DFT results

At the PET-MAD-S 1.6 (machine-learned potential) level, Al4La in I4/mmm, No. 139 shows a mean atomic volume of 21.0 Å³/atom. According to rVV10, CuSe2O5 in C2/c (remark: not the ground state) has a magnetic moment of 0.12 μB per atom. According to DFT (LDA), Zr3Ir2PdAl3 in P-62m, No. 189 has a ΔE_f of -0.92 eV/atom. At the vdW-DF3-opt2 level, BaMgO2 in P4/nmm, No. 129 shows a CBM effective mass of 0.49 m0. At the SCAN+rVV10 level, Al5P2As3 in Cm, No. 8 shows a calculated energy band gap of 1.70 eV. At the DFT (r2SCAN) level, ScO2 in P-1 shows a min. optical phonon freq. at Γ (imag. as negative) of 97.73 cm⁻¹. According to rev-vdW-DF2, Ga7PSb6 in I-4m2, No. 119 has a calculated energy band gap of 0.00 eV. According to PET-MAD-S 1.6 (machine-learned potential), ZrRhPtAu in Pmmm, No. 47 has a Hill shear modulus of 78.28 GPa, an aggregate Young's modulus Y (VRH) of 205.6 GPa, a Poisson's ratio (Voigt–Reuss–Hill average) of 0.313, a longitudinal sound speed in the polycrystalline material of 4.411 km s⁻¹, a transverse elastic wave velocity in the polycrystal of 2.300 km s⁻¹ and a θ_D from elastic constants of 301.3 K.